HSE06 on r2SCAN geometries run on amorphous In-Ga-Zn oxide (In:Ga:Zn = 1:1:4), Zn atom (bonded to 4 O; 2.60 Å from the defect) at an O vacancy holding two H (charge 0; as two H on metals; the missing O was bonded to 1 In, 1 Ga and 2 Zn; nearest metals Ga at 1.8 Å, Zn at 2.1 Å, In at 2.4 Å, Zn at 2.6 Å and Ga at 3.3 Å) (remark: such values missed their lab check; a learned potential made the glass) finished: ⁶⁷Zn quadrupolar coupling constant C_Q = -19.2 MHz
LAK on r2SCAN geometries run on amorphous ternary oxide containing gallium and zinc in a mole ratio of 1 to 1, Zn atom (bonded to 4 O; 3.49 Å from the defect) at an O vacancy holding one H (charge -1; as H on metal; the missing O was bonded to 2 Ga and 1 Zn; nearest metals Ga at 1.2 Å, Ga at 1.7 Å, Zn at 2.7 Å, Ga at 3.5 Å and Zn at 3.6 Å) (remark: such values missed their lab check; a learned potential made the glass; metals trap two of the electrons) finished: ⁶⁷Zn quadrupolar coupling constant C_Q = 18.0 MHz
r2SCAN meta-GGA run on amorphous ternary oxide containing gallium and zinc in a mole ratio of 1 to 2, Zn atom (bonded to 4 O; 3.68 Å from the defect) at an O vacancy holding one H (charge -1; as H on metal; the missing O was bonded to 3 Ga; nearest metals Ga at 1.5 Å, Ga at 1.9 Å, Ga at 2.0 Å, Zn at 2.5 Å and Zn at 3.4 Å) (remark: such values missed their lab check; a learned potential made the glass; it may ionize in a larger cell; metals trap two of the electrons, and in HSE06 such forms are almost never as stable as charge +1) finished: ⁶⁷Zn quadrupolar coupling constant C_Q = -30.0 MHz, asymmetry parameter of the nuclear quadrupole interaction = 0.67
r2SCAN meta-GGA run on amorphous In-Ga-Zn oxide (In:Ga:Zn = 1:3:6), Zn atom (bonded to 4 O; 3.31 Å from the defect) at interstitial H (charge -1; as H on metal; nearest metals Zn at 1.6 Å, Zn at 1.8 Å, Ga at 2.5 Å, Zn at 3.1 Å and Zn at 3.3 Å) (remark: such values missed their lab check; a learned potential made the glass; usually not the lowest form at this charge) finished: ⁶⁷Zn quadrupolar coupling constant C_Q = 18.5 MHz, asymmetry parameter of the nuclear quadrupole interaction = 0.59
LAK on r2SCAN geometries run on amorphous ternary oxide containing gallium and zinc in a mole ratio of 1 to 5, Zn atom (bonded to 4 O; 3.88 Å from the defect) at interstitial H (charge -1; as a hydroxyl; nearest metals Zn at 2.4 Å, Zn at 2.4 Å, Zn at 2.5 Å, Ga at 2.6 Å and Zn at 2.8 Å) (remark: such values missed their lab check; a learned potential made the glass; metals trap two of the electrons, and in HSE06 such forms are almost never as stable as charge +1) finished: ⁶⁷Zn quadrupolar coupling constant C_Q = 18.9 MHz
HSE06 on r2SCAN geometries run on amorphous In-Zn oxide (In:Zn = 1:3), Zn atom (bonded to 4 O; 3.91 Å from the defect) at an O vacancy holding one H (charge -1; as H on metal; the missing O was bonded to 1 In and 3 Zn; nearest metals In at 1.7 Å, Zn at 1.9 Å, Zn at 2.0 Å, Zn at 2.2 Å and Zn at 3.1 Å) (remark: such values missed their lab check; a learned potential made the glass; it may ionize in a larger cell; metals trap two of the electrons, and in HSE06 such forms are almost never as stable as charge +1) finished: ⁶⁷Zn quadrupolar coupling constant C_Q = 13.2 MHz
LAK on r2SCAN geometries run on amorphous InGaZnO_x (In/Ga/Zn molar ratio 1/1/2), Zn atom (bonded to 4 O and 1 H; to 4 O without the defect; 1.87 Å from the defect) at an O vacancy with one H 2.1 Å away (charge -1; as H on metal; the missing O was bonded to 1 Ga and 3 Zn; the metals nearest to the vacant site are Ga at 1.5 Å, Zn at 1.7 Å, Zn at 1.8 Å, Zn at 2.0 Å and Zn at 3.3 Å) (remark: such values missed their lab check; a learned potential made the glass; it may ionize in a larger cell; metals trap two of the electrons, and in HSE06 such forms are almost never as stable as charge +1) finished: ⁶⁷Zn quadrupolar coupling constant C_Q = -11.7 MHz
LAK on r2SCAN geometries run on amorphous InGaZnO_x (In/Ga/Zn molar ratio 2/1/3), Zn atom (neighbours O at 1.93, 1.93, 1.95 and 2.07 Å; nearest metal Zn at 2.71 Å; 2.78 Å from the defect) at interstitial H (charge +1; as a hydroxyl; nearest metals In at 2.7 Å, In at 2.8 Å, Zn at 2.8 Å, Zn at 2.8 Å and Ga at 3.1 Å) (remark: such values missed their lab check; a learned potential made the glass; includes a lasting rearrangement of the glass; the sign means little, as η is near 1) finished: ⁶⁷Zn quadrupolar coupling constant C_Q = -11.2 MHz, asymmetry parameter of the nuclear quadrupole interaction = 0.90
HSE06 on r2SCAN geometries run on amorphous In-Zn oxide (In:Zn = 1:5), Zn atom (bonded to 3 O and 1 H; to 4 O without the defect; 1.72 Å from the defect) at interstitial H (charge -1; as H on metal; nearest metals Zn at 1.7 Å, Zn at 1.7 Å, Zn at 2.1 Å, Zn at 2.6 Å and In at 3.1 Å) (remark: such values missed their lab check; a learned potential made the glass; usually not the lowest form at this charge) finished: ⁶⁷Zn quadrupolar coupling constant C_Q = 20.5 MHz
LAK on r2SCAN geometries run on amorphous ternary oxide containing indium and zinc in a mole ratio of 1 to 2, Zn atom (bonded to 4 O; 3.00 Å from the defect) at an O vacancy with two H 4.1 and 4.2 Å away (charge 0; as two H on metals; the missing O was bonded to 4 In; the metals nearest to the vacant site are In at 2.3 Å, In at 2.6 Å, In at 2.6 Å, In at 2.8 Å and Zn at 3.0 Å) (remark: such values missed their lab check; a learned potential made the glass) finished: ⁶⁷Zn quadrupolar coupling constant C_Q = 17.5 MHz
LAK on r2SCAN geometries run on amorphous ternary oxide containing gallium and zinc in a mole ratio of 2 to 1, Zn atom (bonded to 5 O at 1.95 to 2.45 Å), defect-free, melt-quenched sample 6 (remark: such values missed their lab check; a learned potential made the glass) finished: ⁶⁷Zn quadrupolar coupling constant C_Q = 26.0 MHz
LAK on r2SCAN geometries run on amorphous InGaZnO_x (In/Ga/Zn molar ratio 2/1/2), Zn atom (bonded to 4 O at 1.93 to 2.18 Å), defect-free, melt-quenched sample 5 (remark: such values missed their lab check; a learned potential made the glass) finished: ⁶⁷Zn quadrupolar coupling constant C_Q = -19.2 MHz
r2SCAN meta-GGA run on amorphous InGaZnO_x (In/Ga/Zn molar ratio 2/3/1), Zn atom (bonded to 4 O; 3.32 Å from the defect) at an O vacancy (charge +2; the missing O was bonded to 3 In; nearest metals In at 2.2 Å, In at 2.4 Å, In at 2.7 Å, Ga at 2.8 Å and Zn at 3.3 Å) (remark: such values missed their lab check; a learned potential made the glass; the sign means little, as η is near 1) finished: ⁶⁷Zn quadrupolar coupling constant C_Q = 23.2 MHz, asymmetry parameter of the nuclear quadrupole interaction = 0.90
HSE06 on r2SCAN geometries run on amorphous In-Zn oxide (In:Zn = 5:1), Zn atom (bonded to 5 O; 3.37 Å from the defect) at interstitial H (charge -1; as H on metal; nearest metals In at 1.9 Å, In at 1.9 Å, In at 3.1 Å, In at 3.3 Å and Zn at 3.4 Å) (remark: such values missed their lab check; a learned potential made the glass; usually not the lowest form at this charge; the sign means little, as η is near 1) finished: ⁶⁷Zn quadrupolar coupling constant C_Q = -26.2 MHz
LAK on r2SCAN geometries run on amorphous In-Ga-Zn oxide (In:Ga:Zn = 1:2:1), Zn atom (bonded to 6 O at 1.99 to 2.36 Å), defect-free, quenched sample 7 (remark: such values missed their lab check; a learned potential made the glass) finished: ⁶⁷Zn quadrupolar coupling constant C_Q = -21.9 MHz
LAK on r2SCAN geometries run on amorphous ternary oxide containing indium and zinc in a mole ratio of 2 to 1, Zn atom (bonded to 4 O at 2.01 to 2.08 Å), defect-free, melt-quenched sample 5 (remark: such values missed their lab check; a learned potential made the glass) finished: ⁶⁷Zn quadrupolar coupling constant C_Q = 19.8 MHz
r2SCAN with semicore states run on amorphous ternary oxide containing indium and zinc in a mole ratio of 1 to 1, Zn atom (bonded to 4 O at 1.85 to 2.03 Å), defect-free, melt-quenched sample 7 (remark: such values missed their lab check; a learned potential made the glass) finished: ⁶⁷Zn quadrupolar coupling constant C_Q = -25.1 MHz
HSE06 on r2SCAN geometries run on amorphous InGaZnO_x (In/Ga/Zn molar ratio 5/1/3), Zn atom (bonded to 4 O; 3.11 Å from the defect) at interstitial H (charge -1; as a hydroxyl; nearest metals Zn at 2.5 Å, Zn at 2.8 Å, In at 2.8 Å, In at 2.8 Å and Zn at 2.8 Å) (remark: such values missed their lab check; a learned potential made the glass; it may ionize in a larger cell; metals trap two of the electrons, and in HSE06 such forms are almost never as stable as charge +1; includes a lasting rearrangement of the glass; the sign means little, as η is near 1) finished: ⁶⁷Zn quadrupolar coupling constant C_Q = -18.4 MHz
LAK on r2SCAN geometries run on amorphous InGaZnO4 quenched at 3 K/ps, Zn atom (with a share of the trapped electrons; neighbours O at 1.98, 2.06 and 2.13 Å; nearest metal Ga at 2.44 Å; 1.72 Å from the defect) at an O vacancy holding one H (charge -1; as H on metal; the missing O was bonded to 2 Ga and 2 Zn; nearest metals Ga at 1.6 Å, Zn at 1.7 Å, Zn at 2.0 Å, Ga at 2.5 Å and Zn at 3.4 Å) (remark: such values missed their lab check; a learned potential made the glass; it may ionize in a larger cell; metals trap two of the electrons, and in HSE06 such forms are almost never as stable as charge +1) finished: ⁶⁷Zn quadrupolar coupling constant C_Q = 20.9 MHz, asymmetry parameter of the nuclear quadrupole interaction = 0.11
LAK on r2SCAN geometries run on amorphous In-Ga-Zn oxide (In:Ga:Zn = 3:1:2), Zn atom (bonded to 4 O; to 5 O without the defect; 2.47 Å from the defect) at an O vacancy holding two H (charge +2; as one H on metal and a hydroxyl; the missing O was bonded to 4 In; nearest metals In at 2.1 Å, In at 2.3 Å, In at 2.3 Å, In at 2.6 Å and Ga at 3.5 Å) (remark: such values missed their lab check; a learned potential made the glass) finished: ⁶⁷Zn quadrupolar coupling constant C_Q = -22.2 MHz
LAK on r2SCAN geometries run on amorphous InGaZnO_x (In/Ga/Zn molar ratio 4/1/1), Zn atom (bonded to 4 O at 1.88 to 2.04 Å), defect-free, melt-quenched sample 7 (remark: such values missed their lab check; a learned potential made the glass) finished: ⁶⁷Zn quadrupolar coupling constant C_Q = 26.7 MHz
HSE06 on r2SCAN geometries run on amorphous InGaZnO_x (In/Ga/Zn molar ratio 5/1/6), Zn atom (bonded to 4 O; 2.85 Å from the defect) at an O vacancy holding one H (charge +1; as H on metal; the missing O was bonded to 2 In and 2 Zn; nearest metals In at 1.8 Å, In at 2.1 Å, Zn at 2.4 Å, Zn at 2.7 Å and Zn at 2.9 Å) (remark: such values missed their lab check; a learned potential made the glass; includes a lasting rearrangement of the glass; the sign means little, as η is near 1) finished: ⁶⁷Zn quadrupolar coupling constant C_Q = 13.6 MHz
r2SCAN with semicore states run on amorphous InGaZnO_x (In/Ga/Zn molar ratio 1/3/2), Zn atom (bonded to 4 O at 1.94 to 2.03 Å), defect-free, melt-quenched sample 8 (remark: such values missed their lab check; a learned potential made the glass) finished: ⁶⁷Zn quadrupolar coupling constant C_Q = -8.9 MHz
r2SCAN meta-GGA run on amorphous InGaZnO_x (In/Ga/Zn molar ratio 1/4/1), Zn atom (bonded to 4 O; 3.61 Å from the defect) at an O vacancy holding two H (charge 0; as two H on metals; the missing O was bonded to 2 Ga and 1 Zn; nearest metals Ga at 1.8 Å, Ga at 2.4 Å, Zn at 2.6 Å, Ga at 3.0 Å and Ga at 3.6 Å) (remark: such values missed their lab check; a learned potential made the glass; includes a lasting rearrangement of the glass) finished: ⁶⁷Zn quadrupolar coupling constant C_Q = -21.4 MHz, asymmetry parameter of the nuclear quadrupole interaction = 0.88